Within DFT-r2SCAN, AgGaOS(001) (P21/c, No. 14) (14.6 Å thick layer) is found to have a VBM depth below vacuum of 6.29 eV. Within rev-vdW-DF2, a sheet of Mo2SeTe3 (C2/m) (1 layer) (remark: doubtful) is found to have a VBM depth below vacuum of 5.03 eV. Rb2LiRhBr6(11-20) (P-3m1, No. 164) (14.5 Å thick layer) was studied in HISS, where its VBM depth below vacuum equals 7.42 eV. CsRbPdS2(100) (Imm2, No. 44) (11.0 Å thick layer) was studied in DFT-HSE06, where its VBM depth below vacuum equals 2.60 eV. Within DFT-r2SCAN, Rb2ReCl6(111) (Fm-3m, No. 225) (11.5 Å thick layer) (remark: not the ground state) is found to have a VBM depth below vacuum of 5.81 eV. AgZnPS4(100) (I-4, No. 82) (8.5 Å thick layer) was studied in DFT-r2SCAN, where its VBM depth below vacuum equals 6.27 eV. Within HSEsol, Ga2AlP3(010) (Cc, No. 9) (5.8 Å thick layer) is found to have a VBM depth below vacuum of 5.96 eV. Within DFT-HSE06, NaHgSe(010) (C2/m, No. 12) (13.4 Å thick layer) is found to have a VBM depth below vacuum of 5.31 eV. Within DFT-r2SCAN, Cs2CaClI3(010) (Immm, No. 71) (9.1 Å thick layer) is found to have a VBM depth below vacuum of 5.54 eV. InGa3P3As(11-20) (R3m, No. 160) (9.9 Å thick layer) was studied in DFT-HSE06, where its VBM depth below vacuum equals 5.55 eV. tetragonal MgF2(110) (13.1 Å thick layer) was studied in r2SCAN+D4, where its VBM depth below vacuum equals 9.37 eV. B3 LiCl(110) (15.4 Å thick layer) was studied in DFT-HSE06, where its VBM depth below vacuum equals 8.52 eV. The (11-20) surface of Hf2TiSiC4 (P3m1) (5.1 Å film) was studied in vdW-DF3-opt1, where its VBM depth below vacuum equals 3.40 eV. Within DFT-HSE06, a neutral vacancy on the Ge sublattice (V(Ge)) in a sheet of Ge6SnSe8 (30-site supercell) is found to have a VBM depth below vacuum of 5.72 eV. Within DFT-HSE06, AgInHfS3(110) (Cmcm, No. 63) (3.5 Å thick layer) is found to have a VBM depth below vacuum of 4.95 eV. Se substituting for S in a sheet of YZnPS (1 in 8) was studied in DFT-HSE06 (remark: doubtful), where its VBM depth below vacuum equals 6.75 eV. Within r2SCAN+rVV10, a sheet of SiP is found to have a VBM depth below vacuum of 6.20 eV. Within DFT-r2SCAN, the (001) surface of LaBrI2 (P21/m) (7.5 Å film) is found to have a VBM depth below vacuum of 6.81 eV. half-Heusler LiMgN(110) (3.5 Å thick layer) was studied in r2SCAN+rVV10, where its VBM depth below vacuum equals 3.47 eV. Within DFT-PBEsol, ScIn3S6(010) (P21/m, No. 11) (3.8 Å thick layer) is found to have a VBM depth below vacuum of 6.41 eV. Within vdW-DF3-opt2, AlBN2(100) (P-4m2, No. 115) (12.6 Å thick layer) is found to have a VBM depth below vacuum of 5.85 eV. In4GaP5(100) (I-4m2, No. 119) (4.1 Å thick layer) was studied in DFT-HSE06, where its VBM depth below vacuum equals 5.80 eV. A 2D slab of alpha-SnO (P4/nmm, No. 129) (layer number N = 1) was studied in DFT-r2SCAN, where its VBM depth below vacuum equals 5.80 eV. Experiment gives SnO (P4/nmm) an ionisation energy of 4.65 eV (film, p-type, measured in air, photoelectron spectroscopy in air). A 2D slab of UO2F2 (R-3m, No. 166) (layer number N = 1) was studied in HISS+SOC, where its VBM depth below vacuum equals 11.10 eV. Within r2SCAN+rVV10, MnBiS2Br(100) (C2/m, No. 12) (12.5 Å thick layer) (remark: not the ground state) is found to have a VBM depth below vacuum of 4.49 eV. Within WC, B-Ta2O5(001) (8.0 Å thick layer) is found to have a VBM depth below vacuum of 8.34 eV. SrPo(001) (Fm-3m, No. 225) (13.5 Å thick layer) was studied in HISS+SOC, where its VBM depth below vacuum equals 4.22 eV. Ag2SnS2Te(100) (Cmc21, No. 36) (18.4 Å thick layer) was studied in DFT-r2SCAN, where its VBM depth below vacuum equals 5.38 eV. Within DFT-HSE06, a film with its surfaces parallel to the (10-10) planes of CsBr (thickness of about 13 Å, with substitution of the outermost Cs by Tl) is found to have a VBM depth below vacuum of 6.22 eV. Within TM, Ba2SbSnP(100) (P21/m, No. 11) (22.1 Å thick layer) is found to have a VBM depth below vacuum of 2.81 eV. SnGeBi2Se5(010) (Cm, No. 8) (5.8 Å thick layer) was studied in rSCAN, where its VBM depth below vacuum equals 4.99 eV. InAl4As3Sb2(010) (Cm, No. 8) (4.2 Å thick layer) was studied in MS-B86bl, where its VBM depth below vacuum equals 5.35 eV.